Calculated properties

With OFR2, we obtain for Ge substituting for P (6-fold site) in In2PSb (P-1) (1 in 9) a density of states within about 0.4 eV of the Fermi level of 0.320 states/eV per atom.
With DFT-HSE06, we obtain for a germanium substitutional on silicon in Zr₃SiN (No. 63) (1 in 6) a substitution energy of 0.03 eV.
Calculations on a tungsten substitutional on copper in MoCuO₄-III (No. 2) (1 in 4) with DFT-PBEsol (remark: not the ground state) yield a lattice constant a of 4.624 Å, a lattice constant b of 4.940 Å, a lattice constant c of 5.702 Å, a mean distance from the doped site to its 4 nearest neighbours of 1.922 Å and a change in volume per atom of -1.209 %.
Calculations on CdMgSSe(010) (No. 6) (10.4 Å film) with DFT (LDA) yield an ionization energy of 6.13 eV.
Calculations on a silver substitutional on cobalt in D019 Co₃Mo (No. 194) (1 in 18) with DFT-r2SCAN yield a density of states within about 0.4 eV of the Fermi level of 0.732 states/eV per atom, a spin polarisation near the Fermi level of 5.26 %, a net spin moment of the cell of 11.69 μB and a largest spin moment on one atom of 1.190 μB.
Calculations on Pt₂FeW (No. 123) with MACE-MPA-0 (machine-learned potential) yield a volume of 14.8 Å³/atom.
Calculations on the (100) surface of Cd2Zn3S5 (C2) (4.4 Å film) with DFT-PBEsol yield an electron affinity of 5.00 eV.
With DFT-HSE06, we obtain for WLuO₄ (No. 13) a density of states within about 0.4 eV of the Fermi level of 0.227 states/eV per atom.
With DFT-HSE06, we obtain for SnGe₃Se₃Te(112̄0) (No. 160) (8.1 Å film) a calculated smallest direct gap of 1.395 eV.
With DFT-PBEsol, we obtain for Ti₅Te₄ (No. 87) an energy of formation of -0.75 eV/atom.
Calculations on a bismuth substitutional on magnesium (site 2 of 3) in Cd₃Mg₃SSe₅ (No. 8) (1 in 9) with MS2 yield a net spin moment of the cell of 1 μB and a largest spin moment on one atom of 0.451 μB.
Calculations on the (100) surface of BaZn2AlSn (I4mm) (4.6 Å film) with DFT-HSE06 (remark: doubtful: it includes the strain energy of another functional's geometry) yield a surface energy of 0.75 J/m2.
With MS-PBEl, we obtain for Ca2Ag4SnGe3 (Amm2) a calculated band gap of 0.00 eV.
With DFT-PBEsol, we obtain for Ca3FeN3 (Cmcm) a bulk modulus of 88 GPa.
Calculations on Gd2Hf2O7 (Fd-3m) with DFT-PBEsol yield a lattice constant a of 10.48 Å. When it is measured, a = 10.49 Å (pyrochlore, X-ray diffraction).
Calculations on the neutral copper vacancy in CuTiSb (No. 139) (30-atom cell, from the pure elements) with SevenNet-l3i5 (machine-learned potential) yield a defect formation energy of 0.39 eV.
Calculations on InRhNbLi (No. 216) with SevenNet-l3i5 (machine-learned potential) yield a longitudinal speed of sound in a polycrystal of 4.633 km/s, a transverse speed of sound in a polycrystal of 0.963 km/s and an elastic Debye temperature of 129.1 K.
Calculations on the neutral copper vacancy (site 3 of 3) in Cu₄Ni₃Co (No. 35) (32-atom cell) with DFT-r2SCAN yield a mean outward shift of the defect site's first shell of neighbours of -0.038 Å and a largest shift of a host atom of 0.079 Å.
With CHGNet 0.3.0 (machine-learned potential), we obtain for Nb₂MoTa₉C₆ (No. 156) (middle pair) an interaction energy of the pair (negative for attraction) of -0.019 eV.
With PET-OMAD-S (machine-learned potential), we obtain for BiTi₃ (No. 140) a volume of 18.6 Å³/atom.
With PBEsol+DMFT, we obtain for Nb₂FeO₆(010) (No. 12) (3.7 Å film) a largest lasting moment of a d shell in the paramagnet of 3.851 μB and a largest instantaneous moment of a d shell of 3.874 μB.
With DFT-r2SCAN, we obtain for Ru₃B(110) (No. 63) (10.6 Å film) a surface energy of 3.52 J/m2.
Calculations on Ni₃Pd₂Pt₂Fe (No. 10) with HISS yield a volume of 13.8 Å³/atom.
Calculations on Cu₂CaAs₂(100) (No. 129) (4.1 Å film) with DFT-HSE06 yield a work function of 4.30 eV.